Simulation summary

compound, space group, system, functional, remark, result, expt.
tetragonal TlLi3TeSe2, "P4/mmm, No. 123", -, PBE, doubtful: the cell and its end members may not have kept one structure, mixing energy relative to Li3TlTe3 and Li3TlSe3 in the Pm-3m structure 18.55 meV per atom, -
orthorhombic ordered WGe0.5Si1.5, "Aem2, No. 39", -, r2SCAN+rVV10, -, average DOS within approximately ±0.4 eV of the Fermi level 0.107 states/eV per atom, -
orthorhombic Sn8CuAu, "C222, No. 21", -, r2SCAN, doubtful: it includes the strain energy of another functional's geometry, formation enthalpy 0.08 eV atom⁻¹, -
orthorhombic tungsten trioxide, "Cmcm, No. 63", "neutral tungsten vacancy defect, periodic cell with 32 atoms", PBE, doubtful: the cell isn't fully relaxed, computed width of the largest electronic gap close to EF 2.052 eV; computed energy gap between occupied and unoccupied states 0.000 eV, "undoped WO3 (phase not stated): band gap = 2.7 eV (indirect, approximate)"